According to transition-state theory on HSE06-D3(BJ)//r2SCAN+rVV10 with a ωB97M-V cluster correction, the reaction O-Si(SiCl3)(OH)2* + H2O → O-Si(OH)3* + SiHCl3 (co-reactant's ligand exchange; following O-H* + Si2Cl6 → O-Si(SiCl3)Cl2* + HCl and then O-Si(SiCl3)Cl2* + H2O → O-Si(SiCl3)Cl(OH)* + HCl and then O-Si(SiCl3)Cl(OH)* + H2O → O-Si(SiCl3)(OH)2* + HCl; the grafted Si is bonded to one O of the surface; SiCl3 = trichlorosilyl) on hydroxylated α-cristobalite SiO₂(101) (single silanols, 4.9 OH/nm²) (computational cell spanning 1.63 nm^2) (remark: r2SCAN+rVV10 missed its lab check on barriers; a higher saddle may lie on the way) has a log10 of the rate of crossing the barrier in s⁻¹ (from the gas at 1 Torr, per free site, 100 °C) of -4.1, a log10 of the rate of crossing the barrier in s⁻¹ (from the gas at 1 Torr, per free site, 200 °C) of -3.0, a log10 of the rate of crossing the barrier in s⁻¹ (from the gas at 1 Torr, per free site, 300 °C) of -2.3, a log10 of the rate of crossing the barrier in s⁻¹ (from the gas at 1 Torr, per free site, 400 °C) of -1.8, a log10 of the rate constant of crossing the barrier in s⁻¹ (from the adsorbed state, 100 °C) of -3.2 and a log10 of the rate constant of crossing the barrier in s⁻¹ (from the adsorbed state, 200 °C) of -0.1.
At the transition-state theory on r2SCAN+rVV10 level, the etch step CH3F(g) → CH3 (on 1 As) + F (on 1 Ga) (CH3F breaking its C-F bond) on pristine GaAs(110) (lateral cell size: 1.35 nm²) (remark: not checked against measurements) shows a log10 of the rate of crossing the barrier in s⁻¹ (from the gas at 1 Torr, per free site, 25 °C) of -1.9, a log10 of the rate of crossing the barrier in s⁻¹ (from the gas at 1 Torr, per free site, 250 °C) of -0.3, a log10 of the rate of crossing the barrier in s⁻¹ (from the gas at 1 Torr, per free site, 600 °C) of 0.8, a log10 of the rate constant of crossing the barrier in s⁻¹ (from the adsorbed state, 25 °C) of 0.6, a log10 of the rate constant of crossing the barrier in s⁻¹ (from the adsorbed state, 250 °C) of 5.0 and a log10 of the rate constant of crossing the barrier in s⁻¹ (from the adsorbed state, 600 °C) of 7.4.
According to transition-state theory on HSE06-D3(BJ)//r2SCAN+rVV10, the reaction SiH4(g) → SiH3* + H* (dissociative adsorption; SiH3 goes to the As atom and H to the In atom) at a threefold atom at the trench's edge and the dimer atom that it bears (bare In and bare As) on clean InAs(001)-β2(2×4) (2.96 nm² cell) (remark: r2SCAN+rVV10 missed its lab check on barriers) has a log10 of the rate of crossing the barrier in s⁻¹ (from the gas at 1 Torr, per free site, 400 °C) of -2.9, a log10 of the rate of crossing the barrier in s⁻¹ (from the gas at 1 Torr, per free site, 550 °C) of -1.7, a log10 of the rate of crossing the barrier in s⁻¹ (from the gas at 1 Torr, per free site, 700 °C) of -0.9, a log10 of the rate constant of crossing the barrier in s⁻¹ (from the adsorbed state, 400 °C) of 2.8, a log10 of the rate constant of crossing the barrier in s⁻¹ (from the adsorbed state, 550 °C) of 4.4 and a log10 of the rate constant of crossing the barrier in s⁻¹ (from the adsorbed state, 700 °C) of 5.6.
At the transition-state theory on RPBE//r2SCAN+rVV10 level, the reaction SiF4(g) → SiF3* + F* (dissociative adsorption) at two bonded surface atoms (bare Ge and bare Ge) on otherwise H-covered Ge(110) (1.36 nm² cell) (remark: r2SCAN+rVV10 missed its lab check on barriers; a higher saddle may lie on the way) shows a log10 of the rate of crossing the barrier in s⁻¹ (from the gas at 1 Torr, per free site, 300 °C) of -9.4, a log10 of the rate of crossing the barrier in s⁻¹ (from the gas at 1 Torr, per free site, 400 °C) of -7.7 and a log10 of the rate of crossing the barrier in s⁻¹ (from the gas at 1 Torr, per free site, 500 °C) of -6.4.
At the transition-state theory on rev-vdW-DF2//r2SCAN+rVV10 level, the reaction In(CH3)3(g) → In(CH3)2* + CH3* (dissociative adsorption) at two neighbouring rebonded atoms at a step's foot (bare Si and bare Si) on otherwise H-covered Si(001)-2×1 with rebonded SB steps (4.73 nm² cell) (remark: r2SCAN+rVV10 missed its lab check on barriers; a barrierless path may exist; a lower path may exist) shows a log10 of the rate of crossing the barrier in s⁻¹ (from the gas at 1 Torr, per free site, 600 °C) of 4.4, a log10 of the rate of crossing the barrier in s⁻¹ (from the gas at 1 Torr, per free site, 800 °C) of 3.9, a log10 of the rate of crossing the barrier in s⁻¹ (from the gas at 1 Torr, per free site, 1000 °C) of 3.7, a log10 of the rate constant of crossing the barrier in s⁻¹ (from the adsorbed state, 400 °C) of 10.6, a log10 of the rate constant of crossing the barrier in s⁻¹ (from the adsorbed state, 600 °C) of 11.1 and a log10 of the rate constant of crossing the barrier in s⁻¹ (from the adsorbed state, 800 °C) of 11.3.
According to transition-state theory on r2SCAN+rVV10, the reaction N-H* + SiMe2Cl2 → N-SiMe2Cl* + HCl (first ligand exchange) on β-Si₃N₄(0001) slab with 6.0 NH₂ and 6.0 NH surface sites per nm² (computational cell spanning 1.50 nm^2) (remark: this method missed its lab check on barriers) has a log10 of the rate of crossing the barrier in s⁻¹ (from the gas at 1 Torr, per free site, 100 °C) of -4.8, a log10 of the rate of crossing the barrier in s⁻¹ (from the gas at 1 Torr, per free site, 200 °C) of -3.9, a log10 of the rate of crossing the barrier in s⁻¹ (from the gas at 1 Torr, per free site, 300 °C) of -3.3, a log10 of the rate of crossing the barrier in s⁻¹ (from the gas at 1 Torr, per free site, 400 °C) of -2.9, a log10 of the rate constant of crossing the barrier in s⁻¹ (from the adsorbed state, 100 °C) of 2.1 and a log10 of the rate constant of crossing the barrier in s⁻¹ (from the adsorbed state, 200 °C) of 4.1.
At the transition-state theory on RPBE//r2SCAN+rVV10 level, the reaction N-Ta(NMe2)4* + N → N-Ta(NMe2)3(NMeCH2)* + NH (hydrogen abstraction by a radical; following N-H* + Ta(NMe2)5 → N-Ta(NMe2)4* + HNMe2; the grafted Ta is bonded to one N of the surface) on θ-TaN(0001), with a full layer of NH in the places of the next N (0.89 nm² cell) (remark: not checked against measurements; its electronic state is in doubt) shows a log10 of the rate of crossing the barrier in s⁻¹ (from the gas at 1 Torr, per free site, 100 °C) of 2.2, a log10 of the rate of crossing the barrier in s⁻¹ (from the gas at 1 Torr, per free site, 200 °C) of 2.8, a log10 of the rate of crossing the barrier in s⁻¹ (from the gas at 1 Torr, per free site, 300 °C) of 3.2 and a log10 of the rate of crossing the barrier in s⁻¹ (from the gas at 1 Torr, per free site, 400 °C) of 3.4.
According to transition-state theory on ωB97M-V//r2SCAN+rVV10, the ligand transfer F* + SiFCl3 → Cl* + SiF2Cl2, which hands Cl to a top Hf atom (originally bonded to 5 F and 3 O) on fluorinated m-HfO₂(-111) with 18.3 F/nm² (in-plane supercell area: 1.31 nm2) (remark: r2SCAN+rVV10 missed its lab check on barriers; the barrier may be largely the molecule's release from another site; the products lie above the transition state; the starting site has a lower form; the surface is metastable, as it has a lower form) has a log10 of the rate of crossing the barrier in s⁻¹ (from the gas at 1 Torr, per free site, 150 °C) of -6.9, a log10 of the rate of crossing the barrier in s⁻¹ (from the gas at 1 Torr, per free site, 250 °C) of -5.6, a log10 of the rate of crossing the barrier in s⁻¹ (from the gas at 1 Torr, per free site, 350 °C) of -4.7, a log10 of the rate constant of crossing the barrier in s⁻¹ (from the adsorbed state, 150 °C) of -1.9, a log10 of the rate constant of crossing the barrier in s⁻¹ (from the adsorbed state, 250 °C) of 0.7 and a log10 of the rate constant of crossing the barrier in s⁻¹ (from the adsorbed state, 350 °C) of 2.4.
At the transition-state theory on r2SCAN+rVV10 level, the reaction C2H2(g) → C2H2* (addition to dangling bonds; one C atom bonds to each site) at two top atoms that face each other across a trough (bare Ge and bare Ge) on otherwise H-covered Si(110) (1.25 nm² cell) (remark: this method missed its lab check on barriers; a lower path may exist) shows a log10 of the rate of crossing the barrier in s⁻¹ (from the gas at 1 Torr, per free site, 400 °C) of 4.4, a log10 of the rate of crossing the barrier in s⁻¹ (from the gas at 1 Torr, per free site, 600 °C) of 4.4, a log10 of the rate of crossing the barrier in s⁻¹ (from the gas at 1 Torr, per free site, 800 °C) of 4.4 and a log10 of the rate of crossing the barrier in s⁻¹ (from the gas at 1 Torr, per free site, 1000 °C) of 4.5.